{"formula": "amorphous HfO2 with 6.7 OH/nm²", "case": "reaction C8H18O3P* + H2O → OctPO3H2 + OH* at a full inhibitor layer of octylphosphonic acid (bound by OctPO3H2 + OH* → PC8H17O3* + H* + H2O; 5.0 per nm²), 1.19 nm² cell, gas at 10 Pa", "xc": "transition-state theory on r2SCAN+rVV10", "remark": "this method missed its lab check on layers' densities and losses; a higher saddle may lie on the way; an unconfirmed saddle; one patch of a glass that a learned potential made; other bonds change too; the loss may only thin the layer; the top comes before the co-reactant splits; with estimated vibrations", "lg(r_net / s⁻¹) per site, competing pathways excluded, T = 150 °C": -9.1, "lg(r_net / s⁻¹) per site, competing pathways excluded, T = 250 °C": -5.5, "lg(r_net / s⁻¹) per site, competing pathways excluded, T = 350 °C": -3.1, "lg(r_net / s⁻¹) per site, competing pathways excluded, T = 450 °C": -1.6}